Crystal & Space group & System & Method & Remark & Result \\
\hline
Mo3S2SeTe3 & Cm & at 6 GPa & PET-OMAD-S+D3(BJ) (machine-learned potential) & without LO-TO splitting & top zone-centre optical mode 424 cm^-1 \\
Al$_2$BInN$_4$ & P$\bar{4}$2m, No. 111 & 5 GPa & HSE06 & - & computed band-gap energy 3.5 eV \\
N$_2$NbTi & Pmm2, No. 25 & - & r2SCAN+SOC & - & formation energy -1.4 eV atom⁻¹ \\
HfIr$_2$Y & P4/mmm, No. 123 & - & PBEsol & - & density of states within about 0.4 eV of the Fermi energy 0.656 states/eV per atom \\
HfN$_3$Sc$_2$ & P$\bar{3}$m1, No. 164 & - & r2SCAN & - & phonon resistivity ρ$_{ph}$ perpendicular to c at T = 300 K 12.11 uOhm cm; ρ$_{ph}$(300 K) along c 16.63 uOhm cm; dimensionless electron–phonon coupling λ$_{el}$-ph 0.357; electron mean free path (EMFP) at 300 K 11.75 nm \\
ordered Hg$_{0.25}$Zn$_{0.75}$S$_{0.25}$Te$_{0.75}$ & P3m1, No. 156 & (10$\bar{1}$0)-plane biaxial strain: +2.4%, cell clamped out of plane & MACE-MPA-0 (machine-learned potential) & - & lowest zone-centre optic mode frequency (negative when imaginary) 27.02 cm^-1 \\
N$_3$ScW & R3c, No. 161 & - & MVS & doubtful & hole eff. mass (directional harmonic avg.) 1.405 mₑ \\
MgSe (magnesium selenide) & P3m1, No. 156 & - & r2SCAN+D3(BJ)+SOC & - & cell volume per atom 26 Å3/atom \\